AcNa$_{2}$RbCl$_{6}$ in R3 / r2SCAN+rVV10 / in-plane (ab) electron effective mass: 0.48 m0 / electron effective mass along c: 0.46 m0
Y7FeI12 in R-3 / r2SCAN+rVV10 / in-plane (ab) electron effective mass: 4.8 m0 / electron effective mass along c: 0.90 m0
BiCeNa$_{2}$Se$_{4}$ in P2/m / r2SCAN+rVV10 / electron mass parallel to the b-axis: 0.20 m0 / electron effective mass along [100]: 0.46 m0 / electron effective mass perpendicular to the ab plane: 1.1 m0
VBaKO$_{4}$ in Pnma / r2SCAN / electron effective mass along [100]: 12 m0 / electron effective mass along c: 13 m0 / electron mass parallel to the b-axis: 25 m0
C6H15SSb in P31c / r2SCAN+rVV10 / in-plane (ab) electron effective mass: 1.4 m0 / electron effective mass along c: 3.4 m0
PdLi$_{2}$H$_{4}$ in I4/mmm / r2SCAN / in-plane (ab) electron effective mass: 0.31 m0 / electron effective mass along c: 0.52 m0
Tl2Y2TiS6 in C2/m / r2SCAN+rVV10 / electron mass parallel to the b-axis: 1.9 m0 / conduction-band effective mass at 6° from the c axis: 2.3 m0 / effective mass of conduction electrons along a direction inclined 6° to the reciprocal lattice vector a*: 3.2 m0
C$_{32}$H$_{26}$O$_{8}$ in P$\bar{1}$ / r2SCAN+rVV10 / electron effective mass along [100]: 1.2 m0
C8H10ClN3O2 in P-1 / r2SCAN+rVV10 / electron effective mass along [100]: 1.9 m0 / electron effective mass at 10° from [1$\bar{1}$$\bar{1}$]: 48 m0
Mn$_{3}$Ag$_{4}$O$_{8}$ in R32 / r2SCAN+U / in-plane (ab) electron effective mass: 1.1 m0 / electron effective mass along c: 0.99 m0
K3V5O14 in P31m / r2SCAN / in-plane (ab) electron effective mass: 1.4 m0
LiSr2NH2 in Pnma / r2SCAN / electron effective mass along [100]: 0.84 m0 / electron mass parallel to the b-axis: 3.3 m0 / electron effective mass along c: 32 m0
CuCo$_{3}$P$_{4}$O$_{16}$ in Pm / r2SCAN+U / electron mass parallel to the b-axis: 0.53 m0 / effective mass of electrons in the [101] direction: 5.3 m0 / m$_{e}$* at 26° from a: 32 m0
monoclinic TlAgPu2Br8 in P2/m / r2SCAN+rVV10 / effective mass of electrons in the [10$\bar{1}$] direction: 42 m0
NbIrZnO$_{6}$ in P4$_{2}$nm / r2SCAN / in-plane (ab) electron effective mass: 2.6 m0
AgTaP$_{4}$O$_{13}$ in P2$_{1}$2$_{1}$2$_{1}$ / r2SCAN / electron mass parallel to the b-axis: 5.8 m0 / electron effective mass along [100]: 10 m0 / electron effective mass along c: 30 m0